| Formula | Symmetry | System | Theory | Remark | Result |
|---|---|---|---|---|---|
| SiC | P63mc, hexagonal | Sn on Si's site at the Si core of the basal 30° Shockley partial, 4H polytype, Burgers vector 1/3⟨1-100⟩, line along ⟨11-20⟩, glide plane (0001), core structure: glide set, with its core atoms paired along the line, one defect per 12.3 Å of line | HSE06 on r2SCAN geometries | the same calculation in r2SCAN missed its lab check in Si | binding energy to the dislocation (positive if they attract, Fermi level 0.72 eV above the valence band) 0.60 eV; binding energy to the dislocation (positive if they attract, Fermi level 2.96 eV above the valence band) 0.60 eV |
| Ru(0001) with a (2×2) overlayer of 0.25 ML O in hcp hollow sites | - | reaction BuSH → SBu* + H* (by S-H scission, with the H going to the surface's O; BuSH = butanethiol), 1.01 nm² cell, gas at 10 Pa | transition-state theory on optB88-vdW//r2SCAN+rVV10 | r2SCAN+rVV10 missed its lab check on sticking probabilities | log10 of the rate constant of the reaction from the adsorbed state in s⁻¹ (250 °C) 8.7 |
| the gas-phase silylation Pt(MeCp)(CH3)3 + SiH4 → Pt(SiH3)(CH3)3 + MeCpH | - | MeCpH: 1-methylcyclopentadiene | r2SCAN-D4//ωB97X-D3(BJ) | not checked against measurements | activation enthalpy at 298 K (from separated reactants, singlet path) 112.4 kJ/mol |
| isolated neutral Mn–As atom pair | - | lowest electronic state found, the interaction energy over the bare nuclei's repulsion | scalar-relativistic r2SCAN | not checked against measurements | screening function (0.6 Å apart) 0.0369; screening function (0.7 Å apart) 0.0259; screening function (0.8 Å apart) 0.0182; screening function (0.9 Å apart) 0.0126; screening function (1 Å apart) 0.00872; screening function (1.1 Å apart) 0.00601 |
| Pca2₁ ZrO2 with 6.25% Y on cation sites, compensated by vacancies on 1.56% of O sites | - | (111) film at -2% biaxial strain, one quasi-random Zr30Y2O63 cell, single domain, axis 1 the long one and 3 along the polarization as counted from fluorite | r2SCAN+rVV10 | not checked against measurements | piezoelectric constant e33 -2.05 C/m²; piezoelectric constant e31 -0.77 C/m²; piezoelectric constant e32 -1.99 C/m²; piezoelectric constant e15 -0.07 C/m²; piezoelectric constant e24 0.78 C/m² |
| Zr7As4 | C2/m | r2SCAN structure, axes b < c < a | r2SCAN+SOC + Boltzmann transport with a constant relaxation time | the same calculation in r2SCAN missed its lab check on Hall coefficients for a constant mean free path; a component's sign depends on the scattering that is assumed; so anisotropic that a polycrystal's value can lie far from the mean | ordinary weak-field Hall coefficient at 295 K (negative if electron-like) (averaged over directions) 4.80 ×10⁻¹⁰ m³/C |
| amorphous Al2O3 with 7.2 OH/nm² | - | reaction O-H* + MoCl5 → O-MoCl4* + HCl at a full inhibitor layer of 1,2,4-triazole (bound by triazole + OH* → C2H2N3* + H2O; 2.7 per nm²), 1.11 nm² cell, gas at 10 Pa | transition-state theory on optB88-vdW//r2SCAN+rVV10 | not checked against measurements; one patch of a glass that a learned potential made; the slab has a lower form; with estimated vibrations | Arrhenius activation energy of the reaction from the adsorbed state (400 °C) 1.26 eV; log10 of the rate constant of the reaction from the adsorbed state in s⁻¹ (400 °C) 3.8; log10 of the reverse rate constant in s⁻¹ (400 °C) 8.6; log10 of the reaction probability per collision (400 °C) -1.0 |
| Ta2N | P-3m1, trigonal | - | LAK | not checked against measurements | product ρλ of resistivity and mean free path (constant mean free path, along a) 11.5 ×10⁻¹⁶ Ω m²; product ρλ of resistivity and mean free path (constant mean free path, along c) 7.24 ×10⁻¹⁶ Ω m²; product ρλ of resistivity and mean free path (constant mean free path, averaged over directions) 9.63 ×10⁻¹⁶ Ω m² |
| a-InGaZnO (In:Ga:Zn = 1:1:2) | - | Ga atom (bonded to 4 O at 1.82 to 1.89 Å), defect-free, quenched sample 2 | LAK on r2SCAN geometries | such values missed their lab check; a learned potential made the glass | quadrupole coupling C_Q of ⁷¹Ga -12.3 MHz |
| polar orthorhombic (Pca21) HfO2 with Ti on 3.12% of the cation sites | - | stress-free, one quasi-random Hf31TiO64 cell, uniform polarization reversal with oxygen crossing the cation planes, through Pbcm | HSE06 on r2SCAN+rVV10 geometries | - | calculated band gap (at the transition state) 4.77 eV |
| transition state for the gas-phase reaction of SiCl3(CH2CH2CH3) with Si(OCH3)(OSiH3)3 to give Si(OSiH3)3(OSiCl2(CH2CH2CH3)) and CH3Cl | - | singlet path; second reactant: a molecular model of a methoxy group; surface modeled: silica | ωB97X-D3(BJ) | - | Si-Cl distance (breaking bond) 3.43 Å; Si-Cl Mayer bond order (breaking bond) 0.08; C-O distance (breaking bond) 2.06 Å; C-O Mayer bond order (breaking bond) 0.26; Si-O distance (forming bond) 1.66 Å; Si-O Mayer bond order (forming bond) 0.98 |
| adsorbed SiH2I on Si-terminated Mo5Si3(110) | - | - | optB88-vdW//rev-vdW-DF2 | the same calculation in rev-vdW-DF2 missed its lab check | formation energy (against SiH4(g), HI(g) and H2(g)) -2.27 eV |
| SiClCH3(ads) → SiCH3(ads) + Cl(ads) on Si-terminated TaSi2(10-12) | - | - | rev-vdW-DF2 | not checked against measurements | reaction energy (each species adsorbed separately) -0.70 eV |
| an extra Ru atom in amorphous TiO2 | - | charge +3, Fermi level at mid-gap, mean over cells' lowest sites | HSE06 on r2SCAN geometries | not checked against measurements; a learned potential made the glass | solution energy (against a free Ru atom) -6.44 eV |
| thermal ALD growth of Mo on the Mo(321) surface by alternating pulses of (η5-C5H5)Mo(CO)2(NO) and O3 | - | doses: 10 Pa for 2 s then 100 Pa for 10 s, with 5 s purges | a mean-field microkinetic model on RPBE//rev-vdW-DF2 (worse than guessing on published processes) | this model missed its lab check; every site acts as a step edge in the model; the model has no sink for the precursor's carbon, so any that stays limits growth; saturation is unsure, as dense layers rebuild the surface; self-limited growth | net Mo growth per cycle (400 °C) 1.2 atoms/nm² |
| the gas-phase addition MoO2Br2 + Si2H6 → MoO(SiH3O)(SiH3)Br2 | - | - | CCSD(T)//ωB97X-D3(BJ) | not checked against measurements; its basis overbinds saddles with such heavy atoms, so the barrier is probably too low | activation enthalpy at 298 K (from separated reactants, singlet path) 138.4 kJ/mol |
| Heusler Ni2HfAl | - | - | hybrid DFT (HSE06) | not checked against measurements; this method has a lower state, which isn't used | product ρλ of resistivity and mean free path (constant mean free path) 10.0 ×10⁻¹⁶ Ω m² |
| freestanding ZrO2 membrane with (010) faces and 2 cation layers, derived from the centrosymmetric Pbcn polymorph | - | indexed on a 5.0 × 5.6 × 5.2 Å cell, bare | r2SCAN on r2SCAN+rVV10 geometries | not checked against measurements | energy of the crystal that it was cut from relative to the bulk monoclinic (P21/c) phase 125.9 meV per cation |
| hcp Ru(11-20) substrate with a thin melt-and-quench TiN coating | - | layer of 45 atoms per nm², mean of 2 samples, 80 Å² surface cell | DFT (r2SCAN) | a learned potential made the layer | mean Ru-N bond length between added atoms and the substrate 2.02 Å; mean Ru-Ti bond length between added atoms and the substrate 2.89 Å |
| CH2NC adsorbed on the Co/Si termination of CoSi(100) | - | - | RPBE//rev-vdW-DF2 | the same calculation in rev-vdW-DF2 missed its lab check | formation energy (against CH4(g), NH3(g) and H2(g)) 3.99 eV |
| bare NiAl(110) | - | surface Al atom (bonded to 6 Ni and 4 Al, and to C of the adsorbate; 0.1 Å below the adsorbate-free surface's top heavy atom; one of 2 alike) beside intact adsorbed C2H2, coverage 1.08 per nm² | r2SCAN on r2SCAN+rVV10 geometries | - | Bader charge of Al (ground state) 1.87 e; Bader charge of Al (with the core hole, counting its charge) 0.46 e |
| non-crystalline SiCN hydrogenated to 39 at.% H (cell formula Si36N22C28H54) | - | reaction Si-CH3 + H2 → Si-H + CH4 of one molecule with one Si-CH3 bond, at one 1.87 Å bond picked as typical, with the attacked Si bonded to 1 H and 3 C, and the leaving C to 3 H and 1 Si at angles of 105°, 113° and 114° to the bond | r2SCAN on r2SCAN+rVV10 geometries | the same calculation in r2SCAN+rVV10 missed its lab check on reaction energies; the glass is a bond-switching model | reaction energy (from the free gas and the empty glass, with the by-product removed to the gas, negative if favourable) -0.40 eV |
| an extra Ru atom in hydrogenated amorphous silicon carbonitride (SiCN:H) with 39% H | - | charge +1, Fermi level at mid-gap, mean over cells' lowest sites | DD-PBE0 on r2SCAN geometries | not checked against measurements; the glass is a bond-switching model; the glass settled further in some cells | solution energy (against a free Ru atom) -2.53 eV |
| unsupported (11-20) nanosheet of 16 cation layers taken from the wurtzite polymorph of GaN (P6_3mc) | - | bare | r2SCAN+rVV10 | the same calculation in HSE06 missed its lab check; the k-mesh can miss a band edge | ionisation energy (from the bulk band edge, mean of both faces) 6.09 eV |